Simulation summary

When orthorhombic Pb₃O₄ (Pbam, No. 55) (-0.5% isotropic strain within the (001) plane) is calculated with optB88-vdW, the conduction-band effective mass is 0.51 m_e. We ran GGA-PBEsol on rhombohedral SrOsF₆ (R3̄m, No. 166) (with the lattice vectors of BaOsF₆) and found that its nearest-neighbor distance averaged over all atoms is 2.059 angstrom and its average nearest-neighbor distance at the 12-coordinate Sr site is 2.813 angstrom. We ran r²SCAN on monoclinic PdNi₇Si₈ (Cm, No. 8) and found that its lattice constant a is 11.31 angstrom, its b is 6.666 angstrom, its c lattice constant is 5.217 angstrom, its crystallographic density D_x is 6.268 g cm⁻³, its nearest-neighbor distance averaged over all atoms is 2.281 angstrom and its lattice parameter β (conventional cell) is 90.11 deg. We ran SevenNet-l3i5 (machine-learned potential) on tetragonal Y₂PdZn (P4/mmm, No. 123) and found that its bulk modulus B is 75 GPa. We ran r²SCAN on monoclinic KAlSeS (C2, No. 5) and found that its atomic volume is 28.5 Å³ per atom. We ran r²SCAN on monoclinic Y₂GaAlN₄ (C2/m, No. 12) and found that its average nearest-neighbor distance at the 6-coordinate Ga site is 2.218 angstrom. We ran GGA-PBEsol on Ti5In4Ga (P4/mmm) (-1.5% uniaxial strain along [110]) and found that its DOS within ~0.2 eV of E_F is 0.820 states/eV per atom, its energy difference ΔE with respect to the unstrained lattice is 1.442 meV atom⁻¹ and its longitudinal stress in uniaxial tension (+) or compression (−) is -1.618 GPa. When tetragonal Sc₅GaP₆ (P4/mmm, No. 123) is calculated with r²SCAN, the crystallographic density D_x is 3.554 g cm⁻³, the nearest-neighbor distance averaged over all atoms is 2.639 angstrom, the lattice constant a is 3.733 angstrom, the c lattice constant is 16.11 angstrom and the average nearest-neighbor distance at the 6-coordinate P site is 2.655 angstrom. When monoclinic Hf₃Zr₂N₄ (C2/m, No. 12) is calculated with GGA-PBEsol, the DOS within ~0.2 eV of E_F is 0.371 states/eV per atom. When Mg2Y2O5 (P63/mmc) (on the lattice of Mg2Sc2O5) is calculated with r²SCAN, the nearest-neighbor distance averaged over all atoms is 1.956 angstrom and the mean radius of the first coordination shell around the yttrium site is 2.139 angstrom. When orthorhombic NiAuIn (Imma, No. 74) (+1.6% [010] uniaxial strain) is calculated with r²SCAN, the first-shell Au bond distance (max.) is 3.376 angstrom and the mean transverse strain ε_trans is -0.539 %. We ran GGA-PBEsol on monoclinic Sr₂Ca₂MgCdP₄ (Cm, No. 8) (+2% [100] uniaxial strain) and found that its directionally averaged hole effective mass (harmonic mean) is 0.365 m_e, its energy difference ΔE with respect to the unstrained lattice is 1.954 meV atom⁻¹ and its longitudinal stress in uniaxial tension (+) or compression (−) is 1.336 GPa. When tetragonal InGa₂Se₄ (P4̄2m, No. 111) (+1.2% isotropic strain within the (100) plane) is calculated with r²SCAN, the atomic volume is 27.9 Å³ per atom. We ran GGA-PBEsol on LiZrPdTl (P-43m) and found that its atomic volume is 17.5 Å³ per atom. When InBiTa2O8 (I-4) is calculated with HSE06, the atomic volume is 12.4 Å³ per atom. We ran GGA-PBEsol on orthorhombic K₃AuSn₄ (Pmmn, No. 59) (at 2 GPa) and found that its atomic volume is 31.9 Å³ per atom.